Computed values

crystal & symmetry & case & method & result & expt. \\
\hline
Na3Nd2TbSe6 & C2/m & - & r2SCAN+rVV10 & mean electron effective mass 0.49 electron masses & - \\
PdPtF$_6$ & #14 & - & r2SCAN shifted to the HSE06 gap & refractive index at long wavelengths 1.88; electronic permittivity 3.53; refractive index at 589 nm 1.95; birefringence at long wavelengths 0.035; birefringence at 589 nm 0.043; Abbe number 15 & - \\
BaSr$_2$Zn$_4$ & #71 & - & r2SCAN meta-GGA & plasma frequency 3.59 eV; rms Fermi velocity 4.29 ×10⁵ m/s; resistivity times mean free path 19.3 ×10⁻¹⁶ Ω m²; lowest plasma frequency 3.30 eV; highest plasma frequency 3.81 eV; resistivity times mean free path along best axis 16.3 ×10⁻¹⁶ Ω m² & - \\
Mn$_2$CoPtN & #123 & - & r2SCAN meta-GGA & largest spin moment within a sphere 3.22 μB & - \\
V4Al23 & P63/mmc & - & r2SCAN meta-GGA & shear modulus 66.5 GPa; Young's modulus 165 GPa; Poisson ratio 0.24; density 3.22 g/cm³; hydrostatic bulk modulus 108 GPa; universal anisotropy index 0.15 & density 3.134 g/cm³ (X-ray) \\
Lu$_{11}$Y$_5$O$_{24}$ & #5 & - & r2SCAN meta-GGA & electron density of states mass 0.48 m_e; effective density of conduction states at 300 K 8.3e+18 per cm³; distance to the next conduction band 0.65 eV; hole mass 4.3 m_e; hole density of states mass 5.7 m_e; effective density of valence states at 300 K 3.5e+20 per cm³ & - \\
BaAu$_3$P & #63 & - & r2SCAN meta-GGA & unscreened plasma energy of free electrons 3.26 eV; least unscreened plasma energy over polarisations 3.11 eV; lowest plasmon 12.27 eV; plasmonic quality −ε1/ε2 at 633 nm 0.02; sunlight absorbed by an opaque piece 47 %; daylight through a 10 nm film 35 % & - \\
LaRh$_3$Pd$_2$ & #191 & - & HSE06 hybrid DFT & calculated band gap 0.0 eV & - \\
LaYIrGa & #38 & - & r2SCAN meta-GGA & states at Fermi level with spin-orbit coupling 0.75 per eV per atom & - \\
Ag5Au4Sb & P-1 & - & r2SCAN meta-GGA & states at Fermi level with spin-orbit coupling 0.25 per eV per atom & - \\
Hf$_4$ZrN$_4$ & #87 & - & r2SCAN meta-GGA & elastic constant (C16) 10.9 GPa & - \\
SrLa2BeO5 & Pna21 & - & r2SCAN meta-GGA & field gradient Vzz (Sr) 4.23 ×10²¹ V/m²; field gradient's asymmetry (Sr) 0.74; quadrupole coupling size (Sr) 31.2 MHz; highest NQR line (Sr) 4.96 MHz; field gradient Vzz (Be) -0.16 ×10²¹ V/m²; field gradient's asymmetry (Be) 0.79 & - \\
In(SeO$_3$)Cl & #61 & - & r2SCAN+rVV10 shifted to the HSE06 gap & refractive index at long wavelengths 1.88; electronic permittivity 3.55; refractive index at 589 nm 1.92; birefringence at long wavelengths 0.159; birefringence at 589 nm 0.169; Abbe number 34 & - \\
Ba$_2$Ge$_2$Bi & #65 & - & r2SCAN+rVV10 & field gradient Vzz (Ba) 7.38 ×10²¹ V/m²; field gradient's asymmetry (Ba) 0.13; quadrupole coupling size (Ba) 42.1 MHz; highest NQR line (Ba) 21.1 MHz; field gradient Vzz (Ge) -10.7 ×10²¹ V/m²; field gradient's asymmetry (Ge) 0.03 & - \\
HfZrNb$_2$Si$_2$ & #107 & - & r2SCAN meta-GGA & states at Fermi level with spin-orbit coupling 0.46 per eV per atom; cohesive energy with spin-orbit coupling 6.37 eV/atom & - \\
YHfNi & #129 & - & r2SCAN meta-GGA & states at Fermi level with spin-orbit coupling 0.96 per eV per atom; cohesive energy with spin-orbit coupling 5.21 eV/atom & - \\
RbSnICl2 & P21/m & 119Sn Mössbauer spectrum & r2SCAN+rVV10 & isomer shift against CaSnO3 or SnO2 (Sn) 3.34 mm/s; quadrupole splitting (Sn) 1.26 mm/s; field gradient Vzz (Sn) -15.2 ×10²¹ V/m²; field gradient's asymmetry (Sn) 0.14 & - \\
Na$_3$YU$_2$Se$_6$ & #12 & - & r2SCAN+rVV10 & mean Bader basin volume (Na) 9.6 Å³; mean Bader basin volume (Y) 15.4 Å³; mean Bader basin volume (U) 22.3 Å³; mean Bader basin volume (Se) 37.5 Å³ & - \\
Ti$_4$V$_3$ & #11 & - & r2SCAN meta-GGA & resistivity times mean free path along worst axis 22.5 ×10⁻¹⁶ Ω m² & - \\
Pt$_{12}$Ga$_3$Si & #123 & - & r2SCAN meta-GGA & mean Bader basin volume (Pt) 16.3 Å³; mean Bader basin volume (Ga) 10.3 Å³; mean Bader basin volume (Si) 10.3 Å³ & - \\
MgIn$_{15}$Bi$_4$ & #123 & - & r2SCAN+rVV10 & volume 27 Å³ per atom & - \\
Ag10Si4O13 & P-1 & - & r2SCAN meta-GGA & elastic constant (C44) 10.3 GPa; elastic constant (C55) 13.4 GPa; elastic constant (C66) 31.2 GPa; elastic constant (C14) 2.7 GPa; elastic constant (C15) -1.1 GPa; elastic constant (C16) -9.4 GPa & - \\
LaV$_2$O$_6$(IO$_3$) & #57 & - & r2SCAN with spin–orbit coupling & valence spin splitting 0.00 meV; valence spin splitting coefficient α 0.00 eV Å; conduction spin splitting 0.00 meV; conduction spin splitting coefficient α 0.00 eV Å & - \\
CaLaTe$_2$ & #166 & - & r2SCAN+rVV10 & plasma frequency 3.52 eV; rms Fermi velocity 5.71 ×10⁵ m/s; resistivity times mean free path 23.7 ×10⁻¹⁶ Ω m²; lowest plasma frequency 3.16 eV; highest plasma frequency 3.68 eV; resistivity times mean free path along best axis 21.9 ×10⁻¹⁶ Ω m² & - \\